Computed values

Q: What does r2SCAN with HSE06 band edges give for Ge on S's site in zinc-blende ZnS (F-43m) (remark: may be too deep)?
A: The zero phonon line (electron capture at charge +1) is 2.17 eV, the relaxation energy (electron capture at charge +1) is 0.52 eV, the mean phonon energy (electron capture at charge +1) is 24 meV, the lower bound on the Huang Rhys factor (electron capture at charge +1) is 21.3, the classical barrier to nonradiative capture (electron capture at charge +1) is 1.30 eV and the emission width at 300 K (electron capture at charge +1) is 0.40 eV.

Q: What does r2SCAN on r2SCAN+rVV10 geometries give for an M-phase (P21/c) ZrO2 (111) film with 6 layers of metal ions and vacuum on both sides (bare, doped with 1 Ti for Zr per 49 Å² cell, dopants in the outermost cation layer) (remark: the same calculation in r2SCAN+rVV10 missed its lab check)?
A: The segregation energy from the film's middle (negative if favorable) is -0.280 eV per Ti.

Q: What does DD-PBE0 on HSE06 geometries give for a complex of a Sn-for-Hf substitution and a Ta-for-Hf substitution in monoclinic HfO2 (charge 0, spin 1/2, about C1 symmetry, nucleus: Ta with 7 O at 1.92 to 2.21 Å, part of the defect, 3.45 Å from the atom with the most spin) (remark: transition-metal guests' couplings missed their lab check; this charge is never the stable one; the orbital term is left out, and may be large; the isotropic part lacks core polarization)?
A: The axial ¹⁸¹Ta hyperfine coupling b (A∥ = a + 2b) is 8.81 MHz.

Q: What does rev-vdW-DF2 give for IrH(PF3)4* → Ir(PF3)4* + H* on Al/Ir-terminated IrAl(110) (remark: this method missed its lab check; the barrier may be far too high, as the top wasn't joined to the reactant; no saddle, as the path falls straight to the products; further bonds break past the saddle)?
A: The energy of the proposed path's top above the adsorbed reactant is 0.70 eV and the energy of the proposed path's top relative to the gas-phase reactant is 0.12 eV.

Q: What does PBEsol give for Ru interface diffusion at the Cu(111) ∥ TaN(0001) CSL interface (WC-type TaN, N termination) (matched at 4:3 surface cells, rotated by 30°, TaN strained by -0.6% and -0.6%) (remark: the same calculation in r2SCAN missed its lab check; an idealized interface)?
A: The segregation energy from its most stable site in bulk Cu (negative if bound) is -0.31 eV.

Q: What does optB88-vdW//rev-vdW-DF2 give for O3* → O2* + O* on Rh(111) already carrying 9.9 × 10¹⁴ CO/cm² (1.01 nm² cell) (remark: the same calculation in rev-vdW-DF2 missed its lab check on clean surfaces' barriers; it may split as it lands)?
A: The activation barrier from the adsorbed reactant is 0.00 eV.

Task: estimate the rev-vdW-DF2 result for W((CH3)3CN)2(N(CH3)2)2 adsorbed on Si-terminated tetragonal WSi2(112) (remark: this method missed its lab check on binding energies).
Answer: harmonic free energy of adsorption at 10 Pa (200 °C) -1.16 eV, harmonic free energy of adsorption at 10 Pa (300 °C) -0.76 eV and harmonic free energy of adsorption at 10 Pa (400 °C) -0.37 eV

Task: estimate the r2SCAN on r2SCAN+rVV10 geometries result for the reaction P-O + CH3OH → P-OCH3 + H-O of one molecule with one P-O bond in phosphosilicate glass with one P to eight Si (modelled as Si32P4O74) (at one 1.59 Å bond picked for a low transition state, with the attacked P bonded to 4 O, and the leaving O to 1 P and 1 Si at an angle of 136° to the bond) (remark: not checked against measurements; the glass is a bond-switching model).
Answer: energy of the molecule beside the bond before it reacts (relative to the free gas and the empty glass) -0.16 eV

Task: estimate the rev-vdW-DF2 result for the band of the Si-N stretch of N bonded to two C and Si (mixed with the symmetric N-C stretch of CH3 bonded to N; one mode per cell) at the reacting site after the step SiMe3(NMe2) → SiMe3* + NMe2* on p(2×2) asymmetric-dimer phase of bare Si(100) (1.2 nm² cell) (remark: the product may have lower forms).
Answer: mean length of the stretching bonds 1.744 Å

Task: estimate the PBEsol + Kubo-Greenwood result for a random distribution of Hf on the W sublattice of W (Im-3m, no. 229) (12.0 per 100 lattice sites, atoms at rest, averaged over directions) (remark: spin-orbit coupling, which is left out, would probably raise it).
Answer: residual resistivity 16.4 μΩ cm and residual resistivity per defect concentration 1.4 μΩ cm per % of sites

Q: What does harmonic transition-state theory on r2SCAN+rVV10//rev-vdW-DF2 give for the reaction SiH3Cl* → SiH3* + Cl* on Si-terminated PtSi(011) (axes b < a < c) precovered with 6.3 Cl per nm² (1.58 nm² cell) (remark: the same calculation in rev-vdW-DF2 missed its lab check on clean surfaces' barriers; the layer rearranges into a higher form than its reference, and a lower one may exist; the surface itself rearranges)?
A: The log10 of the backward rate constant in s⁻¹ (300 °C, per site at unit coverages) is 0.7.

Q: What does LAK on r2SCAN geometries give for an O atom (bonded to 4 In; 2.61 Å from the defect) at an O vacancy holding one H (charge -1; as H on metal; the missing O was bonded to 2 In and 1 Ga; nearest metals In at 1.8 Å, In at 1.8 Å, Ga at 2.1 Å, In at 3.1 Å and Ga at 3.2 Å) in a-In–Ga–Zn–O with cation ratio In:Ga:Zn = 4:2:3 (remark: such values missed their lab check; a learned potential made the glass; it may ionize in a larger cell; metals trap two of the electrons, and in HSE06 such forms are almost never as stable as charge +1)?
A: The quadrupole coupling C_Q of ¹⁷O is 1.83 MHz.

Task: estimate the r2SCAN result for N on C's site with added H near the interface of nitrided SiO2 on the polar faces of 4H-SiC (3.8 Å into the 4H-SiC from interface 1, the Si face, (0001), of 4H-SiC against nitrided SiO2) (remark: one site in one model; its depth differs with its charge; not checked against measurements).
Answer: binding energy (positive if bound) relative to a free H atom (charge +1 before and after) -0.15 eV and binding energy (positive if bound) relative to a free H atom (Fermi level at the VBM of 4H-SiC) 1.03 eV

Task: estimate the PBEsol on rescaled r2SCAN geometries result for an additional S atom in a-Ti35Al15N50 (in one cell, at the most stable site, with nearby atoms Ti 2.35, Ti 2.39, Ti 2.45, Ti 2.50, Al 2.54, Ti 2.60 Å away, without zero-point energy) (remark: not checked against measurements; a site's energy may be too low, if the glass itself settled; a most stable site has a host atom moved to another place, and a lower one may have been missed; a learned potential made the glass).
Answer: solution energy at the most stable site (per atom, from triplet S2 gas) -3.07 eV

Q: What does HSE06-D3(BJ) give for the band of the rock of CH3 bonded to Si (mixed with the antisymmetric Si-C stretch of CH3 bonded to Si; the 2nd highest in wavenumber of 3 such; 2 modes per cell) at the reacting site after the step O-H* + SiMe3(NMe2) → O-SiMe3* + HNMe2 on α-cristobalite SiO2(101) surface with 4.9 single silanol groups per nm² (1.6 nm² cell) (remark: not checked against measurements; the product may have lower forms)?
A: The infrared intensity (per cell, field normal to the surface) is 1.5 km/mol.

Q: What does r2SCAN+rVV10 with HSE06 band edges give for a Si-for-Se substitution in ordered Mg0.5Zn0.5Se (P-4m2, no. 115) (an ordered alloy) (remark: the host's gap may be too narrow)?
A: The transition level above valence band (+2/0) is 0.92 eV, the transition level below conduction band (+2/0) is 2.02 eV, the transition level above valence band (0/-1) is 1.78 eV and the transition level below conduction band (0/-1) is 1.16 eV.

Task: estimate the PBEsol on HSE06 geometries result for a complex of an Al-for-Sn substitution and a Ta-for-Sn substitution in rutile SnO2 (P42/mnm, no. 136) (charge +1, spin 1/2, about Cs symmetry, nucleus: Sn with 6 O at 2.07 to 2.08 Å, 4.6 Å from the atom with the most spin).
Answer: net spin on the atom (in its Voronoi cell) -0.001 electrons

Q: What does r2SCAN ΔSCF on r2SCAN+rVV10 geometries give for an F atom (in C2F3O2; bonded to C; one of 3 alike) of the adsorbed product of the step OH* + CF3COOH → O2CCF3* + H2O on hydroxyl-terminated beta-Ga2O3 (010) surface carrying 5.8 OH/nm² at terminal sites and 5.8 OH/nm² at bridging sites (coverage 0.73 per nm²) (remark: not checked against measurements; the product may have lower forms)?
A: The core-level F 1s binding-energy shift (relative to F bonded to C in gaseous CF3COOH) is -1.22 eV, the initial-state part of the F 1s shift (relative to F bonded to C in gaseous CF3COOH) is -0.35 eV and the final-state (screening) part of the F 1s shift (relative to F bonded to C in gaseous CF3COOH) is -0.87 eV.

Q: What does r2SCAN+rVV10 give for La-substituted SrZrO3 perovskite (2 La replacing Sr, 1 Sr vacancy, 8-f.u. cell) (lowest arrangement found, stress-free, space group Pm) (remark: not checked against measurements)?
A: The share of O in the valence band edge is 0.96, the share of Zr in the conduction band edge is 0.79, the share of La in the conduction band edge is 0.07, the share of O in the conduction band edge is 0.07 and the share of Sr in the conduction band edge is 0.06.

Task: estimate the HSE06 on r2SCAN+rVV10 geometries result for anatase-phase TiO2 with 2 In substituted for Ti and 1 O atom removed in a cell of 24 formula units (lowest arrangement found, stress-free, space group Pm) (remark: not checked against measurements).
Answer: calculated band gap 3.8 eV

Q: What does PBEsol on r2SCAN+rVV10 geometries give for an M-phase (P21/c) HfO2 (-111) film with 6 layers of metal ions and vacuum on both sides (bare, doped with 2 Nd for Hf and 1 O vacancy per 44 Å² cell, dopants in the second cation layer) (remark: not checked against measurements; includes a move of the O vacancy to the surface)?
A: The solution energy (taking up hexagonal Nd2O3 and giving off monoclinic HfO2) is 0.459 eV per Nd and the change on doping in the vacuum-level step (face near the dopants minus far face) is -0.12 eV.

Task: estimate the HSE06 result for a complex of an As-for-Si substitution and a Cl-for-C substitution in 4H-SiC (4H polytype, charge +1, spin 1/2, on the hexagonal site of C and the hexagonal site of Si, about Cs symmetry).
Answer: net spin on all the As atoms 0.00 electrons, net spin on all the C atoms 0.26 electrons, net spin on all the Cl atoms 0.02 electrons and net spin on all the Si atoms 0.71 electrons

Task: estimate the r2SCAN result for Ta at the Rh/TiN coincidence phase boundary with (111) planes facing each other and Ti-terminated TiN (substituting on the most open Rh site, one solute atom per 1.00 nm², matched at 16:13 surface cells, rotated by 13.9°, TiN strained by -0.4% and -0.4%) (remark: not checked against measurements; an idealized interface, with no sites tried inside the TiN).
Answer: segregation energy from a substitutional site in bulk Rh (negative if bound) 1.60 eV

Task: estimate the RPBE on r2SCAN+rVV10 geometries result for single Nb atom on suspended single-layer 1T-SnS2 with one V_S in the top face (remark: the same calculation in r2SCAN+rVV10 missed its lab check).
Answer: binding energy (at its deepest site, against the free atom, positive if bound) 7.74 eV and energy relative to an adatom on the pristine sheet (at its deepest site) -2.58 eV